Calculated properties

| crystal | space group | system | functional | result |
|---|---|---|---|---|
| Hf3Cu6Ga5 | C2/m | - | hybrid DFT (HSE06) | DOS within ~0.4 eV of EF 0.308 states/eV per atom |
| TaMoC2 | P-3m1 | - | hybrid DFT (HSE06) | DOS within ~0.4 eV of EF 0.462 states/eV per atom |
| Zr2MoCu | Fm-3m | W substituting for Mo, 1 in 8 | DFT (r2SCAN) | DOS within ~0.4 eV of EF 0.691 states/eV per atom |
| Sr2Rh3PtGa4 | P-4m2 | - | DFT (r2SCAN) | DOS within ~0.4 eV of EF 0.399 states/eV per atom |
| MoIr5Al4 | P4/mmm | neutral Mo vacancy, 40-atom cell | r²SCAN+SOC | DOS within ~0.4 eV of EF 0.298 states/eV per atom |
| GaIr₃La₂ | R3̄m | neutral antisite gallium on the iridium sublattice (GaIr), 24-atom host supercell | DFT-PBEsol | DOS within ~0.4 eV of EF 0.550 states/eV per atom |
| In₄AuCu | I422 | - | AM05 | DOS within ~0.4 eV of EF 0.352 states/eV per atom |
| Ta4RuRh3Ga2Al2 | Imm2 | - | DFT (r2SCAN) | DOS within ~0.4 eV of EF 0.430 states/eV per atom; GH 67.33 GPa; modulus of elasticity (Hill average) 182.8 GPa; mixing energy relative to Ta₂Rh₂GaAl and Ta₂Ru₂GaAl in the P6̄m2 structure -12.40 meV atom⁻¹; Hill-averaged Poisson ratio 0.357; polycrystalline longitudinal sound velocity 4.993 km s⁻¹ |